Computed values

monoclinic In4O3Te3 (Cm, monoclinic), (010) surface, t_film = 6.3 Å by PBEsol -> ⟨d_NN⟩ 2.293 Å, height difference between the highest and lowest nuclei in the film 5.885 Å, smallest interatomic separation 2.001 Å
tetragonal MoN (I4/mmm, tetragonal), (110) surface, t_film = 8.0 Å by PBEsol -> ⟨d_NN⟩ 2.000 Å, height difference between the highest and lowest nuclei in the film 6.191 Å, smallest interatomic separation 1.959 Å
cubic Ta2C (Fd-3m, cubic), (001) surface, t_film = 4.4 Å by PBE -> ⟨d_NN⟩ 2.168 Å, height difference between the highest and lowest nuclei in the film 2.614 Å, smallest interatomic separation 2.167 Å
orthorhombic MoGeSi (Pmn21, orthorhombic), (100) surface, t_film = 10.1 Å by LDA -> ⟨d_NN⟩ 2.495 Å, height difference between the highest and lowest nuclei in the film 8.583 Å, smallest interatomic separation 2.437 Å
SrHg, slab model of the (110) surface, roughly 8 Å in thickness, outermost Sr sites occupied by Ba by PBE -> ⟨d_NN⟩ 3.416 Å, thickness excluding van der Waals radii 6.183 Å, nearest-neighbour distance from a substitution site to the rest of the slab 3.492 Å
hexagonal CrSi2, (0001) surface, t_film = 10.6 Å by PBE (remark: doubtful) -> ⟨d_NN⟩ 2.411 Å, height difference between the highest and lowest nuclei in the film 8.601 Å, smallest interatomic separation 2.343 Å
HfSn (P213), (001) surface, 11.2 Å film by PBEsol -> ⟨d_NN⟩ 2.921 Å, height difference between the highest and lowest nuclei in the film 9.422 Å, smallest interatomic separation 2.896 Å
SnCu, slab model of the (10-10) surface, roughly 11 Å in thickness, outermost Sn sites occupied by Ti by PBEsol -> ⟨d_NN⟩ 2.508 Å, thickness excluding van der Waals radii 7.214 Å, nearest-neighbour distance from a substitution site to the rest of the slab 2.517 Å
orthorhombic ordered Hf0.5Zr0.5O2 (Cmmm, orthorhombic), (010) surface, t_film = 6.9 Å by PBE -> ⟨d_NN⟩ 2.004 Å, height difference between the highest and lowest nuclei in the film 6.390 Å, smallest interatomic separation 1.921 Å
TiCrBr5Cl, sheet by PBEsol -> ⟨d_NN⟩ 2.451 Å, thickness excluding van der Waals radii 2.954 Å, lattice parameter a 6.331 Å, lattice parameter b 6.370 Å, average distance d_avg from Cl to the 2 nearest atoms 2.368 Å, average distance d_avg from Br to the 2 nearest atoms 2.520 Å
W, slab model of the (110) surface, roughly 11 Å in thickness, outermost W sites occupied by Nb by PBE -> ⟨d_NN⟩ 2.753 Å, thickness excluding van der Waals radii 9.040 Å, nearest-neighbour distance from a substitution site to the rest of the slab 2.781 Å
YTlBr4 (Cmmm), (010) surface, 10.5 Å film by PBEsol -> ⟨d_NN⟩ 2.848 Å, height difference between the highest and lowest nuclei in the film 9.427 Å, smallest interatomic separation 2.744 Å